Calculated properties

Task: estimate the MACE-MPA-0 (machine-learned potential) result for ordered Mo<sub>0.5</sub>W<sub>2.5</sub>FeS<sub>4</sub> [P1].
Answer: cell volume per atom 16.7 Å^3/atom

Q: What does PBEsol give for a neutral Zn vacancy defect in SrZn<sub>2</sub>F<sub>6</sub> [C2/m] (36-atom cell) (remark: doubtful)?
A: The net magnetic moment of the simulation cell (spin only) is 0.001 μ_B.

Task: estimate the PBEsol result for Cl substituting for C (site 2 of 5) in SiC [P3m1] (1 in 20) (remark: doubtful: the cell, or its vacuum, may be too small for this result).
Answer: substitution energy E<sub>sub</sub> 3.89 eV

Q: What does r2SCAN+SOC give for a neutral Ca vacancy (8-fold site) in Ca5Ga2Al [Fmmm] (32-atom cell, from the pure elements) (remark: doubtful: it includes the strain energy of another functional's geometry)?
A: The E<sub>f</sub> is 2.21 eV.

Task: estimate the PET-OMat-S (machine-learned potential) result for Pb replacing Ga (next to 4 N) in Ga<sub>3</sub>Al<sub>2</sub>N<sub>4</sub>P [Cm] (1 in 9).
Answer: substitution energy E<sub>sub</sub> 3.60 eV

Task: estimate the rVV10 result for a nanosheet of VPt<sub>2</sub>S<sub>4</sub>Te<sub>2</sub> [C2/m] (2 layers).
Answer: calculated energy gap 0.00 eV

Task: estimate the HSE06 result for the (010) surface plane of Ag<sub>2</sub>Cr<sub>2</sub>SiS<sub>6</sub> [C2/m] (15.4 Å film) (remark: not the ground state).
Answer: electron affinity 4.24 eV

Task: estimate the r2SCAN result for Au<sub>2</sub>In<sub>2</sub>BiSb [P-4m2].
Answer: E<sub>form</sub> -0.11 eV per atom